We ran G0W0 from r2SCAN (with r2SCAN's spin-orbit coupling added) on 1T-platinum(IV) sulfide (P$\bar{3}$m1) and found that its computed energy difference between the lowest direct and fundamental quasiparticle gaps (G₀W₀ including spin–orbit coupling) is 0.29 eV.
When the wurtz-stannite CdAg$_{2}$SiS$_{4}$ (010) surface is calculated with r2SCAN+rVV10, the γ$_{surf}$ is 0.35 J/m^2.
We ran r2SCAN on V$_{2}$Ti$_{3}$Ge$_{3}$ (P6$_{3}$/mcm) and found that its product of bulk resistivity and electron mean free path is 35.6 10⁻¹⁶ Ω m², its minimum ρλ over the transport axes is 21.7 10⁻¹⁶ Ω m², its resistivity–mean free path product along the least favorable axis is 52.4 10⁻¹⁶ Ω m² and its current spin polarization (I$_{maj}$ − I$_{min}$)/(I$_{maj}$ + I$_{min}$) is 0.00 %.
When the (21-30) surface of PrInO3 (P63cm) is calculated with r2SCAN, the γ$_{surf}$ is 1.00 J/m^2.
We ran r2SCAN on the SrCsP (201) surface (Pnma) and found that its γ$_{surf}$ is 0.37 J/m^2.
We ran r2SCAN+rVV10 on Ga$_{2}$MgLi$_{6}$ (R$\bar{3}$m) and found that its density ρ is 2.32 g/cc, its signed distance to the hull of all other phases (positive above) is 27 meV/atom, its E$_{coh}$ is 2.15 eV atom⁻¹ and its DOS at the Fermi level is 0.27 per eV per atom.
When Mo$_{17}$FeN$_{36}$ (Cm) is calculated with r2SCAN (remark: the magnetic order is undecided), the maximum atomic magnetic moment μ$_{max}$ is 2.07 μ_B, the magnetization is 0.05 T, the absolute DOS spin polarization at E$_{F}$ is 100 % and the energy by which FM order is favored over the best competing order is 1 meV per magnetic atom.
When InScS$_{3}$ (Cmc2$_{1}$) is calculated with r2SCAN+rVV10, the sliding barrier ΔE$_{slide}$ is 3.71 meV/Å^2 and the interlayer sliding barrier (at the harder gap if there are two) is 3.71 meV/Å^2.